Calculated properties

- C6H12N3OP (R3m), at 4 GPa: r2SCAN+D3(BJ) hole effective mass (harmonic mean over directions) 1.859 mₑ
- Cd$_2$Zn$_2$SSe$_3$ (R3m): r2SCAN hole effective mass (harmonic mean over directions) 0.323 mₑ
- C$_6$H$_{12}$N$_2$PdS$_4$ (P$\bar{1}$), biaxially strained by -2% in the (100) plane: r2SCAN+rVV10 hole effective mass (harmonic mean over directions) 2.405 mₑ, elastic strain energy 0.625 meV/atom, average in-plane normal stress (+ tensile, − compressive) -0.426 GPa
- Ga4TeSeS2, sheet, +1.5% uniaxial strain along a shortest lattice vector, other dimensions held: PBEsol hole effective mass (harmonic mean over directions) 0.229 mₑ, elastic strain energy 1.401 meV/atom, uniaxial stress as force per unit width (positive for tension) 1.099 N/m
- ZnCd$_2$HgS$_4$ (I$\bar{4}$2m): PBEsol hole effective mass (harmonic mean over directions) 0.225 mₑ, median energy of optical transitions 5.017 eV
- MgCd$_4$S$_3$Se$_2$ (R3m): PBEsol hole effective mass (harmonic mean over directions) 0.351 mₑ
- C$_{14}$H$_{12}$O$_8$S$_4$ (P$\bar{1}$): rVV10 hole effective mass (harmonic mean over directions) 2.092 mₑ
- Be$_4$CdSe$_2$Te$_3$ (R3m): PBEsol hole effective mass (harmonic mean over directions) 0.309 mₑ
- YCuS$_2$ (C2/m): PBEsol hole effective mass (harmonic mean over directions) 0.513 mₑ, Voigt–Reuss–Hill shear modulus 34.02 GPa, isotropic Young's modulus in the Voigt–Reuss–Hill (VRH) scheme 88.23 GPa, Poisson's ratio (Voigt–Reuss–Hill average) 0.297, aggregate compressional wave velocity V$_P$ 5.081 km/s
- SrAl2O4 (P21/m): r2SCAN (remark: doubtful) hole effective mass (harmonic mean over directions) 1.054 mₑ
- Sb$_2$S$_2$Se (R$\bar{3}$m): SCAN+rVV10 hole effective mass (harmonic mean over directions) 0.579 mₑ
- Mg$_3$Cd$_2$HgSe$_6$ (P3m1), under 2 GPa pressure: TASK hole effective mass (harmonic mean over directions) 0.460 mₑ
- InAl$_4$PSb$_4$ (I$\bar{4}$), under 1 GPa pressure: BLYP+D3 hole effective mass (harmonic mean over directions) 0.188 mₑ
- LiLaNiSi (F$\bar{4}$3m): PBEsol hole effective mass (harmonic mean over directions) 0.914 mₑ
- CdMg$_3$S$_3$Se (Amm2): r2SCAN hole effective mass (harmonic mean over directions) 0.544 mₑ
- C$_{28}$H$_{12}$F$_4$N$_4$O$_2$S$_2$ (P$\bar{1}$), under 1 GPa pressure: r2SCAN+D4 (remark: doubtful) hole effective mass (harmonic mean over directions) 1.284 mₑ